| crystal | symmetry | system | functional | remark | surface energy relative to the bulk and H2 molecules [J/m²] |
|---|---|---|---|---|---|
| monoclinic Si | P2_1/m | (010) facet, 5.8 Å film with H-terminated surfaces | DFT-PBEsol | - | 0.134 |
| monoclinic ordered Sn0.5Ge0.25Si0.25 | P2_1/m | (010) facet, 6.4 Å film with H-terminated surfaces | DFT-PBEsol | - | 0.357 |
| hexagonal Ge5Si | P-62m | (10-11) facet, 8.8 Å film with H-terminated surfaces | rev-vdW-DF2 | doubtful: it includes the strain energy of another functional's geometry | 0.535 |
| monoclinic Sn3Ge4 | C2/m | (001) facet, 12.8 Å film with H-terminated surfaces | DFT (r2SCAN) | - | 0.484 |
| orthorhombic ordered Si0.5Sn0.5 | Fmmm | (001) facet, 21.9 Å film with H-terminated surfaces | TM | doubtful: it includes the strain energy of another functional's geometry | 0.804 |
| monoclinic ordered Si0.5Ge0.5 | Cm | (010) facet, 7.9 Å film with H-terminated surfaces | DFT-PBEsol | - | 0.263 |
| orthorhombic SnGe2 | Imma | (110) facet, 9.9 Å film with H-terminated surfaces | DFT (LDA) | doubtful: it includes the strain energy of another functional's geometry | 0.333 |
| orthorhombic ordered Sn0.25Si0.25Ge0.5 | Imm2 | (110) facet, 11.8 Å film with H-terminated surfaces | DFT-PBEsol | - | 0.307 |
| monoclinic SnGe5 | P2_1/m | (010) facet, 4.1 Å film with H-terminated surfaces | vdW-DF2 | doubtful: it includes the strain energy of another functional's geometry | 0.427 |
| hexagonal ordered Sn0.5Ge0.5 | P6_3mc | (10-10) facet, 3.7 Å film with H-terminated surfaces | MACE-MPA-0 (machine-learned potential) | - | 0.300 |
| orthorhombic ordered Sn0.25Ge0.75 | Pmm2 | (110) facet, 10.6 Å film with H-terminated surfaces | PET-OMat-S (machine-learned potential) | - | 0.384 |
| orthorhombic ordered Si0.5Ge0.25Sn0.25 | Fmm2 | (010) facet, 14.5 Å film with H-terminated surfaces | r²SCAN+SOC | doubtful: it includes the strain energy of another functional's geometry | 0.303 |
| GeSi5 | P21/m | (010) surface, 3.9 Å film, hydrogen-capped | DFT (LDA) | doubtful: it includes the strain energy of another functional's geometry | 0.128 |
| tetragonal Ge | P4_2/mnm | (100) facet, 11.2 Å film with H-terminated surfaces | DFT (LDA) | doubtful: it includes the strain energy of another functional's geometry | 0.180 |
| tetragonal Ge3Si2C | I-4m2 | (100) facet, 5.5 Å film with H-terminated surfaces | DFT (LDA) | doubtful: it includes the strain energy of another functional's geometry | -0.212 |
| monoclinic ordered Sn0.2Ge0.4Si0.4 | C2/m | (001) facet, 11.0 Å film with H-terminated surfaces | DFT (LDA) | doubtful: it includes the strain energy of another functional's geometry | 0.382 |